trigonal AgCu2Se2 (space group P-3m1)
functional: r2SCAN+rVV10
lightness (L*): 53
CIE a*: -8
color parameter b*: -16
CIELAB chroma C*: 18

Ti6SnBi2 (space group P-62m)
functional: r²SCAN
lightness (L*): 73
CIE a*: 0.00
color parameter b*: 1
CIELAB chroma C*: 1

tetragonal Au2In3Ga (space group P-4m2)
functional: r²SCAN
lightness (L*): 88
CIE a*: -1
color parameter b*: -5
CIELAB chroma C*: 6

cubic Sr6Bi2NS (space group Fm-3m)
functional: r2SCAN+rVV10
lightness (L*): 61
CIE a*: -6
color parameter b*: -11
CIELAB chroma C*: 12

hexagonal Sc4GaC2S (space group P-6m2)
functional: r²SCAN
lightness (L*): 70
CIE a*: -2
color parameter b*: 8
CIELAB chroma C*: 8

BaCuSn2 (space group Cmmm)
functional: r²SCAN
lightness (L*): 74
CIE a*: 2
color parameter b*: 0.00
CIELAB chroma C*: 2

rhombohedral Ti7Al6 (space group R-3m)
functional: r²SCAN
lightness (L*): 80
CIE a*: 1
color parameter b*: 5
CIELAB chroma C*: 5

tetragonal PtPb3Bi (space group P42/mnm)
functional: r2SCAN+rVV10
lightness (L*): 85
CIE a*: -1
color parameter b*: 3
CIELAB chroma C*: 4

monoclinic HfPdAu4 (space group C2/m)
functional: r²SCAN
lightness (L*): 77
CIE a*: 1
color parameter b*: 4
CIELAB chroma C*: 4

hexagonal Ca2Sn (space group P63/mmc)
functional: r²SCAN
lightness (L*): 80
CIE a*: -5
color parameter b*: 5
CIELAB chroma C*: 7

orthorhombic Hf3NiC (space group Cmcm)
functional: r²SCAN
lightness (L*): 78
CIE a*: -2
color parameter b*: 11
CIELAB chroma C*: 11

monoclinic Y6PtS5 (space group C2/m)
functional: r²SCAN
lightness (L*): 77
CIE a*: -1
color parameter b*: 28
CIELAB chroma C*: 28

tetragonal SrCaSi4 (space group I-4m2)
functional: r²SCAN
lightness (L*): 72
CIE a*: 10
color parameter b*: 6
CIELAB chroma C*: 12

orthorhombic TaNiP2 (space group Pnma)
functional: r²SCAN
lightness (L*): 75
CIE a*: 1
color parameter b*: 3
CIELAB chroma C*: 3

hexagonal ErAgSn (space group P-62m)
functional: r²SCAN
lightness (L*): 76
CIE a*: -2
color parameter b*: -1
CIELAB chroma C*: 3

hexagonal BaAu4Zn6 (space group P-6m2)
functional: r²SCAN
lightness (L*): 90
CIE a*: -1
color parameter b*: 3
CIELAB chroma C*: 3

YNi4Rh (space group Cmmm)
functional: r²SCAN
lightness (L*): 83
CIE a*: 0.00
color parameter b*: 2
CIELAB chroma C*: 2

orthorhombic YbIrSi (space group Pnma)
functional: r²SCAN
lightness (L*): 72
CIE a*: 4
color parameter b*: 2
CIELAB chroma C*: 4

rhombohedral BaPdCuIn (space group R3m)
functional: r²SCAN
lightness (L*): 75
CIE a*: 0.00
color parameter b*: 4
CIELAB chroma C*: 4

monoclinic Sr3Mg2Ag4 (space group C2/m)
functional: r²SCAN
lightness (L*): 89
CIE a*: -1
color parameter b*: 4
CIELAB chroma C*: 4

orthorhombic Hg·NH3 (space group Aem2)
functional: r2SCAN+rVV10
lightness (L*): 68
CIE a*: 1
color parameter b*: -13
CIELAB chroma C*: 13

orthorhombic MoSi2 (space group Pnma)
functional: r²SCAN
lightness (L*): 73
CIE a*: -1
color parameter b*: -4
CIELAB chroma C*: 4

Mn5Co (space group P4/mmm)
functional: r²SCAN
lightness (L*): 74
CIE a*: 2
color parameter b*: 0.00
CIELAB chroma C*: 2

Zr10MoBi5 (space group I422)
functional: r²SCAN
lightness (L*): 75
CIE a*: 1
color parameter b*: 3
CIELAB chroma C*: 4

trigonal CaAu2ZnAl2 (space group P-3m1)
functional: r²SCAN
lightness (L*): 84
CIE a*: -2
color parameter b*: 3
CIELAB chroma C*: 4

orthorhombic Hf4CN (space group Imma)
functional: r²SCAN
lightness (L*): 75
CIE a*: -1
color parameter b*: 0.00
CIELAB chroma C*: 1

hexagonal MgIn4Sn (space group P-6m2)
functional: r²SCAN
lightness (L*): 96
CIE a*: 0.00
color parameter b*: 0.00
CIELAB chroma C*: 0.00

Y2MgPt4Al3 (space group P-4m2)
functional: r²SCAN
lightness (L*): 80
CIE a*: -3
color parameter b*: 21
CIELAB chroma C*: 22

rhombohedral LaYGeSe (space group R3m)
functional: r2SCAN+rVV10
lightness (L*): 63
CIE a*: 1
color parameter b*: -2
CIELAB chroma C*: 2

monoclinic Y4P2SeS (space group P2/m)
functional: r²SCAN
lightness (L*): 43
CIE a*: -10
color parameter b*: -20
CIELAB chroma C*: 23

BaNi2Cu (space group R-3m)
functional: r²SCAN
lightness (L*): 78
CIE a*: 1
color parameter b*: 5
CIELAB chroma C*: 5

tetragonal V2Ru (space group I4/mmm)
functional: r²SCAN
lightness (L*): 82
CIE a*: -1
color parameter b*: -1
CIELAB chroma C*: 1